Simulation summary

formula  space group  system  method  remark  result  measured
Ba9In4N  P-1, no. 2  neutral Ba antisite on the In site, 28-atom supercell  HSE  -  average DOS within approximately ±0.4 eV of the Fermi level 0.787 states/eV per atom  -
Ta7Mo  C2/m  Nb substituting for Ta (next to 8 Ta), 1 in 28  HSE  -  substitution energy E_sub 0.02 eV  -
Ti3NbN  R-3m, no. 166  W substituting for Nb, on 1 of 7 sublattice sites  r²SCAN  -  substitution energy E_sub 0.20 eV  -
SrBe2PAs  I4mm  (100) surface, 7.4 Å film  r²SCAN  doubtful: the cells may differ in a second way, such as a distortion that only some of them made, so their differences needn't come from the stated change  extent of the slab's atomic coordinates along the surface normal 8.209 Å  -
V2Al  I4/mmm, no. 139  neutral vanadium antisite on the Al site, 27-atom supercell, Al-rich conditions  r²SCAN  -  energy of formation 1.09 eV  -
MoRu2Al (110)  P4/mmm, no. 123  slab thickness = 8.4 Å  HSE  -  average DOS within approximately ±0.2 eV of the Fermi level 0.562 states/eV per atom  -
ScRhTe  F-43m  Ir substituting for Rh, 1 in 8  HSE  -  substitution energy E_sub 0.72 eV  -
Sc2Te3 (001)  Fddd, no. 70  slab thickness = 6.1 Å  r²SCAN  -  electron affinity 4.14 eV  -
Hf2PdCu2  P4/mbm  (100) surface, 3.4 Å film  GGA-PBEsol  -  γ_surf 2.01 J/m2  -
SbTeCl  P3m1  sheet, 1 layer  HISS+SOC  -  calculated energy gap 2.08 eV  -
Pt2CuZn  R-3m  -  r²SCAN  -  average DOS within approximately ±0.4 eV of the Fermi level 0.451 states/eV per atom  -
Hf3C2O (100)  C2/m, no. 12  slab thickness = 14.6 Å  GGA-PBEsol  -  γ_surf 2.70 J/m2  -
MnCuGa  P63/mmc  -  r²SCAN  -  V/N 13.6 A^3/atom  -
rutile GeO2  -  W substituting for Ge, on 1 of 16 sublattice sites  DFT-LDA  -  total magnetic moment per cell 0.071 μB; highest spin magnetic moment among all atomic sites 0.063 μB  -
zinc-blende ScN  F-43m  -  GGA-PBEsol  -  isotropic aggregate VP 7.769 km s⁻¹; polycrystalline shear wave velocity 3.582 km s⁻¹; Debye temperature derived from elastic moduli 496.4 K  ScN (Fm-3m): Debye temperature = 721 K
NaLi2BiO4  Fmmm, no. 69  -  DD-r2SCANH  -  energy at which optical absorption first reaches 10 per micrometre 3.484 eV; reflectance at 589 nm 13.13 %; refractive index at 589 nm 2.136; extinction coefficient k at 589 nm 0.000; refractive index at 193 nm 2.072; extinction coefficient k at 193 nm 0.681  -
Sc2CS (11-20)  P6_3/mmc, no. 194  slab thickness = 5.1 Å  N12  -  calculated energy gap 0.41 eV  -
CsRbNa4AsP  C2, no. 5  -  rMS-RPBEl  doubtful: it includes the strain energy of another functional's geometry  mixing energy relative to CsRbNa4As2 and CsRbNa4P2 in the Pmm2 structure -0.001 meV/atom  -
YZrSe3  P2_1/m, no. 11  -  PET-MAD-S 1.6 (machine-learned potential)  -  lowest zone-center optical phonon frequency (negative if imaginary) 69.93 cm-1  -
Ba2YS3  C2/m, no. 12  -  GGA-PBEsol  -  lowest zone-center optical phonon frequency (negative if imaginary) 80.50 cm-1  -
In3Ga2Al3P8  Pm  -  DD-r2SCANH  -  calculated largest eigenvalue gap in the neighborhood of the Fermi level 2.173 eV; calculated occupied-unoccupied gap 2.173 eV  -
LiYbS2  R-3m  Te substituting for S, 1 in 14  HSE  -  average DOS within approximately ±0.4 eV of the Fermi level 0.599 states/eV per atom  -
SnGe4SSe4  R3m, no. 160  -  GW (G₀W₀@r2SCAN)  -  calculated Eg (direct) 0.474 eV  -
GdHg  -  (110) film, about 13 Å thick  GGA-PBEsol  -  average DOS within approximately ±0.2 eV of the Fermi level 1.488 states/eV per atom; spin polarisation in the vicinity of the Fermi level -12.81 %; highest spin magnetic moment among all atomic sites 7.207 μB  -
In2Ga5AlP8  P3m1, no. 156  neutral vacancy on the Ga sublattice (site 4 of 5), 48-atom supercell  r²SCAN  -  calculated occupied-unoccupied gap 0.000 eV  -
TiIrGe  Pnma  (010) surface, 5.9 Å film  r²SCAN  -  γ_surf 2.00 J/m2  -
Zr2Nb3TaGe4  Pm, no. 6  -  DFT-LDA  doubtful: it includes the strain energy of another functional's geometry  mixing energy relative to Zr5TaGe4 and Nb5TaGe4 in the P4/m structure -9.351 meV/atom  -
GeAs2Te4  R-3m, no. 166  Tl substituting for Ge, on 1 of 4 sublattice sites  rev-vdW-DF2  -  substitution energy E_sub 0.07 eV  -
Ba2CaAu  R3m  neutral Ba interstitial, 28-atom cell, from the pure elements  HSE  doubtful: it includes the strain energy of another functional's geometry  energy of formation 0.08 eV  -
orthorhombic BeSiN2  Pna2_1, no. 33  neutral Be antisite on the Si site, 32-atom supercell  r²SCAN  doubtful: the moment doesn't fit the electron count, so bands are partly filled on this k-mesh  total magnetic moment per cell 0.830 μB; highest spin magnetic moment among all atomic sites 0.443 μB  -
HfTa2Pt2S10  P-1, no. 2  neutral native Pt interstitial, 30 atoms per supercell, pure elements as reference  PET-MAD-S 1.6 (machine-learned potential)  doubtful: it includes the strain energy of another functional's geometry  energy of formation 0.73 eV  -
Nb2WAlC2  P6_3mc, no. 186  neutral W antisite on the Al site, 48-atom supercell  r²SCAN  -  average DOS within approximately ±0.4 eV of the Fermi level 0.384 states/eV per atom  -